DFT results

Formula	System	Method	Remark	Result
amorphous phase of In-Ga-Zn-O with 1:3:2 cation stoichiometry	Ga atom (bonded to 4 O; 3.44 Å from the defect) at an O vacancy holding one H (charge -1; as H on metal; the missing O was bonded to 1 In, 1 Ga and 1 Zn; nearest metals Zn at 1.8 Å, In at 2.3 Å, Ga at 2.8 Å, Zn at 3.2 Å and Ga at 3.5 Å)	HSE06 on r²SCAN geometries	such values missed their lab check; a learned potential made the glass; metals trap two of the electrons, and in HSE06 such forms are almost never as stable as charge +1; includes a lasting rearrangement of the glass; the sign means little, as η is near 1	C_Q(⁷¹Ga) 6.3 MHz
a-In-Ga-O (cation ratio In:Ga = 1:5)	Ga atom (bonded to 4 O; 2.83 Å from the defect) at an O vacancy holding two H (charge 0; as two H on metals; the missing O was bonded to 1 In and 3 Ga; nearest metals Ga at 2.1 Å, Ga at 2.1 Å, In at 2.3 Å, Ga at 2.8 Å and In at 3.5 Å)	DFT-r2SCAN	such values missed their lab check; a learned potential made the glass	C_Q(⁷¹Ga) 15.4 MHz; electric field gradient asymmetry parameter 0.73